Simulation summary

We ran r²SCAN+rVV10 on one Kr atom in amorphous La$_2$Si$_2$O$_7$ network (at one cell's bottleneck, in a ring of 5 La and 5 O atoms, centred 1.63 Å from the nearest atom of the undisturbed glass, closest contact Kr to O 2.67 Å, at the transition state) (remark: a learned potential made the glass; bonds of the glass change; a lower path may be missing; the top is approximate, as no saddle converged) and found that its net charge on the Kr atom by Bader partitioning is 0.02 e, its maximum displacement magnitude among the glass matrix atoms is 1.51 Å and its E$_{strain}$ (glass) is 2.51 eV.
We ran r²SCAN+rVV10 on one Kr atom in organosilicate glass (SiCOH) with one methyl group to each Si (modelled as Si22C22O33H66) (at one cell's lowest site, centred 2.84 Å from the nearest atom of the undisturbed glass, closest contact Kr to H 2.95 Å, at rest) (remark: the glass is a bond-switching model) and found that its net charge on the Kr atom by Bader partitioning is 0.00 e, its maximum displacement magnitude among the glass matrix atoms is 0.23 Å and its E$_{strain}$ (glass) is 0.01 eV.